{"formula": "UO2Cl2 (uranyl chloride)", "sg": "No. 62", "xc": "hybrid DFT (HSE06)", "computed VBM–CBM gap [eV]": 3.45}
{"formula": "Pt2B", "sg": "No. 164", "xc": "DFT (PBE)", "ρ [g/cm^3]": 16.56, "cohesive energy [eV/atom]": 5.94, "DOS(EF) [per eV per atom]": 0.32}